compound & case & method & remark & result \\
\hline
amorphous SiO2 surface with 4.1 fluorine atoms per square nanometer & etch step (*O)2SiF2 + HF(g) → (*O)SiF3 + *OH (HF breaking the Si-O back bond; once the site has reacted with 1 HF), site: Si, initial bonds: F 1.56 Å, F 1.57 Å, O 1.60 Å, O 1.60 Å, bond broken: 1.60 Å, cell area: 1.45 nm² & HSE06-D3(BJ)//r2SCAN+rVV10 with a ωB97M-V cluster correction & r2SCAN+rVV10 missed its lab check on barriers; one patch of a glass that a learned potential made; one site of one small amorphous model; the surface is metastable, as it has a lower form & Ea (from the adsorbed state) 1.22 eV; transition-state energy minus the sum of the isolated reactant energies 0.88 eV; ΔE‡_rev 1.26 eV; overall activation barrier ΔE‡ (largest uphill difference between any state and a subsequent one) 1.22 eV \\
otherwise H-covered Ge(001)-2×1 & reaction BCl2* + H* → BCl* + HCl(g) (elimination from an adsorbed fragment; the group's Cl leaves with the other site's H, and its B atom bonds to that site) at the two atoms of one dimer (Ge-BCl2 and Ge-H), 2.56 nm² cell & r2SCAN+rVV10 & not checked against measurements & reaction barrier 2.40 eV \\